Computed values

Ta_Mo + H adatom pair in a suspended 2H-MoS₂ monolayer
functional: hybrid DFT (HSE06)
remark: the same atoms are lower as another defect; such sites, shapes and spins missed their lab check
total spin magnetisation (q = +1): 1 Bohr magnetons
d(Ta–S) to the nearest neighbour at q = +1: 2.41 Å
net Bader charge of Ta in the +1 charge state: 1.87 e
d(H–S) to the nearest neighbour at q = +1: 1.35 Å
elevation of the hydrogen atom above the sheet's outer plane of atoms with charge +1: 1.26 Å
net Bader charge of H in the +1 charge state: 0.10 e

H interstitial defect in the vicinity of the monoclinic HfO₂(001)/a-SiO₂ interface, 1.5 Å into the amorphous SiO2 from interface 1, bonded to 1 O at charge +1, bonded to 1 Si at charge -1
functional: hybrid DFT (HSE06)
remark: one site in one model
total spin magnetisation in charge state +1: 0.00 Bohr magnetons
d_min of the H atom (bond to O, q = +1): 0.962 Å
IAO-based partial atomic charge on H at total charge +1: 0.42 e

complex of a Ga vacancy and added H near the a-HfO₂/a-InGa₃Zn₂O₈ heterointerface, 3.0 Å into the amorphous InGa3Zn2O8 from interface 1
functional: hybrid DFT (HSE06)
remark: one site in one model
total spin magnetisation in charge state 0: 0.00 Bohr magnetons
d_min of the H atom (bond to O, q = 0): 0.973 Å
IAO-based partial atomic charge on H at total charge 0: 0.41 e

near-interfacial V_O in model 2 of an amorphous SiO₂/InGaZnO₄ bilayer, both layers amorphous, 0.4 Å into the amorphous SiO2 from interface 1, at a site bonded to 2 In + 1 Si
functional: hybrid DFT (HSE06)
remark: one site in one model
total spin magnetisation in charge state +2: 0.00 Bohr magnetons
shortest distance between neighbouring atoms across the vacancy, Si-In, charge state +2: 4.05 Å

Si vacancy near the Si₄O₅N₂/Si(001) interface, 3.3 Å into the Si from interface 2, at a site bonded to 4 Si
functional: hybrid DFT (HSE06)
remark: one site in one model
total spin magnetisation in charge state 0: 0.00 Bohr magnetons
d_min(Si–Si) across the vacancy, q = 0: 2.53 Å

V_O–2H complex near the interface of a-HfO₂ on a-InGaZnO₄, 0.0 Å into the amorphous HfO2 from interface 1
functional: hybrid DFT (HSE06)
remark: one site in one model; the passivant doesn't stay bonded at the defect; its depth differs with its charge
total spin magnetisation in charge state +4: 0.00 Bohr magnetons

an adatom of Cl on free-standing monolayer InSe
functional: hybrid DFT (HSE06)
remark: such sites, shapes and spins missed their lab check
total spin magnetisation (q = +1): 0.0 Bohr magnetons
d(Cl–In) to the nearest neighbour at q = +1: 2.34 Å
net Bader charge of Cl in the +1 charge state: -0.59 e
total spin magnetisation (q = 0): 1 Bohr magnetons
d(Cl–In) to the nearest neighbour at q = 0: 2.34 Å
elevation of the chlorine atom above the sheet's outer plane of atoms with charge 0: 2.75 Å

C on Si's site with added H near the interface of SiO2 on the polar faces of 4H-SiC, 0.8 Å into the 4H-SiC from interface 1, the Si face, (0001), of 4H-SiC against SiO2
functional: hybrid DFT (HSE06)
remark: one site in one model; the passivant doesn't stay bonded at the defect
total spin magnetisation in charge state 0: 1 Bohr magnetons
highest Hirshfeld atomic spin density, on C, q = 0: 0.65 Bohr magnetons

W on Ga's site with added F near the interface of amorphous Al2O3 on amorphous InGaZnO4, 0.5 Å into the amorphous InGaZnO4 from interface 1
functional: hybrid DFT (HSE06)
remark: one site in one model
total spin magnetisation in charge state +2: 0.00 Bohr magnetons

V_O–2H complex near the interface of a-Al₂O₃ on a-InGaZn₄O₇, 0.4 Å into the amorphous Al2O3 from interface 2
functional: hybrid DFT (HSE06)
remark: one site in one model
total spin magnetisation in charge state 0: 0.00 Bohr magnetons

Si vacancy with added H near the interface of SiO2 on Si(001) (model 3), 3.4 Å into the Si from interface 1
functional: hybrid DFT (HSE06)
remark: one site in one model
total spin magnetisation in charge state -1: 0.00 Bohr magnetons
d_min of the H atom (bond to Si, q = -1): 1.493 Å
IAO-based partial atomic charge on H at total charge -1: -0.10 e

H interstitial near the Si(001) interface with HfO₂, 0.6 Å into the Si from interface 1, the upper (001) face of Si against HfO2, bonded to 1 O at charge +1, bonded to 1 Hf + 1 Si at charge -1
functional: hybrid DFT (HSE06)
remark: one site in one model; its depth differs with its charge
total spin magnetisation in charge state +1: 0.00 Bohr magnetons
d_min of the H atom (bond to O, q = +1): 0.965 Å
IAO-based partial atomic charge on H at total charge +1: 0.38 e